crystal	symmetry	case	method	remark	result
Ti-W-Pd compound Ti$_{3}$WPd$_{2}$	Cmmm	P = 3 GPa	GGA-PBEsol	-	computed energy gap 0.00 eV
potassium europium bismuth sulfide (K$_{3}$EuBi$_{2}$S$_{6}$)	C2/m	-	MACE-MPA-0 (machine-learned potential)	-	incompressibility 35 GPa
Na$_{2}$TeCl$_{4}$I$_{2}$	I4/m	-	LAK	doubtful: it includes the strain energy of another functional's geometry	E$_{form}$ -1.18 eV/atom
BaCaV2Ni2Sb4	C222	-	vdW-DF	-	net magnetic moment μ 0.27 μB/atom
omega-phase Nb	-	+1.5% uniaxial strain parallel to [1$\bar{1}$00]	GFN1-xTB (tight binding)	without LO-TO splitting	highest phonon wavenumber at q = 0 (without LO–TO splitting) 143 cm-1
barium scandium telluride (BaScTe$_{3}$)	C2/m	-	MVS	-	direction-averaged hole mass m$_{h}$ (harmonic mean) 1.026 m_e
Mn$_{4}$BeSe$_{2}$Te$_{3}$	Cm	-	SevenNet-l3i5 (machine-learned potential)	not the ground state	cell volume per atom 27.8 Å³/atom
Ti-Pd-Cu compound Ti$_{2}$PdCu	P4/mmm	-	r2SCAN+rVV10	doubtful: it includes the strain energy of another functional's geometry	E$_{form}$ -0.27 eV/atom
Ba$_{3}$GeO$_{5}$	P$\bar{4}$3m	-	SevenNet-l3i5 (machine-learned potential)	-	lowest ω$_{opt}$(Γ) (< 0 if imaginary) 57.62 cm-1
Ga$_{6}$P$_{2}$As$_{3}$Sb	P$\bar{4}$m2	-	HISS	-	computed smallest direct gap 1.736 eV
Nb-Ag compound NbAg$_{4}$	I4/m	with the lattice vectors of NbPd$_{4}$	WC	-	computed energy gap 0.00 eV
Ga$_{2}$In$_{2}$AsSb$_{3}$	Pmm2	biaxial ε$_{∥}$ = +1%, (100) plane	r²SCAN	-	cell parameter a 4.368 Å; lattice constant b 4.460 Å; c 12.63 Å; density 5.462 g/cm³; avg. NN distance r$_{NN}$ 2.667 Å; shortest Ga–neighbor distance in the first coordination shell 2.561 Å
PbSrSO$_{6}$	P312	-	HSE	-	computed energy gap 3.06 eV
Ti-Pd-Au compound Ti$_{2}$PdAu	Fm$\bar{3}$m	-	RPA@r2SCAN	-	E$_{form}$ -0.39 eV/atom
Ba2Ag2SeTeCl2	P4mm	-	PET-MAD-S 1.6+D3(BJ) (machine-learned potential)	without LO-TO splitting	highest phonon wavenumber at q = 0 (without LO–TO splitting) 226 cm-1
1T-TaS$_{2}$	-	-	r²SCAN	-	DOS within ~0.2 eV of E$_{F}$ 0.505 states/eV per atom; ⟨v$_{F}$⟩ 5.318 10⁵ m/s
orthorhombic VInO$_{4}$	-	applied [010]–[001] shear of +0.75%	evGW0@r2SCAN	-	computed smallest direct gap 5.970 eV
Ti2AlCu	P4/mmm	on the lattice of Ti2AlAg	HSE12	-	computed energy gap 0.00 eV
barium strontium oxide (Ba$_{2}$SrO$_{3}$)	P$\bar{3}$m1	-	DFT-LDA	-	cell volume per atom 18.9 Å³/atom
lithium iridium antimonide (Li$_{2}$IrSb)	F$\bar{4}$3m	-	WC	without LO-TO splitting	highest phonon wavenumber at q = 0 (without LO–TO splitting) 400 cm-1
LiN3	C2/m	-	HISS	-	computed energy gap 5.45 eV
Pb3Zn2Te5	R3m	-	HSE	-	computed smallest direct gap 1.383 eV
Au-Pd-In compound AuPd$_{2}$In	P4/mmm	-	GGA-PBEsol	-	E$_{form}$ -0.46 eV/atom
scandium indium aluminum nitride (Sc$_{2}$In$_{2}$Al$_{3}$N$_{7}$)	R3m	-	r2SCAN+D3(BJ)-ATM	-	direction-averaged hole mass m$_{h}$ (harmonic mean) 0.646 m_e
Rb2K3AuO2Te	Pmm2	-	GGA-PBEsol	doubtful	direction-averaged hole mass m$_{h}$ (harmonic mean) 1.935 m_e
AlIn$_{3}$N$_{3}$As	Pm	-	DFT-LDA	-	DOS within ~0.2 eV of E$_{F}$ 0.172 states/eV per atom
Y$_{4}$O$_{4}$I$_{3}$Br	Cm	-	HSE06+D3(BJ)	without LO-TO splitting	highest phonon wavenumber at q = 0 (without LO–TO splitting) 542 cm-1
iron nickel boride (FeNi$_{3}$B$_{2}$)	Fmm2	-	r²SCAN	not the ground state	lowest ω$_{opt}$(Γ) (< 0 if imaginary) 118.0 cm-1
CdLi$_{2}$SiSe$_{4}$	I$\bar{4}$	-	DFT-LDA	-	E$_{form}$ -0.80 eV/atom
copper tin bromide (Cu$_{2}$SnBr$_{6}$)	R$\bar{3}$	-	rVV10	-	lowest ω$_{opt}$(Γ) (< 0 if imaginary) 46.09 cm-1
W5Pt	Cmmm	-	PET-OMat-S (machine-learned potential)	without LO-TO splitting	highest phonon wavenumber at q = 0 (without LO–TO splitting) 187 cm-1
beryllium zinc selenide (BeZnSe$_{2}$)	Pmc2$_{1}$	-	GGA-PBEsol	-	lowest ω$_{opt}$(Γ) (< 0 if imaginary) 60.08 cm-1; mean κ$_{lat}$ (T = 300 K) 18.50 W/(m K); average κ$_{L}$ at 300 K (isotopically pure) 20.12 W/(m K)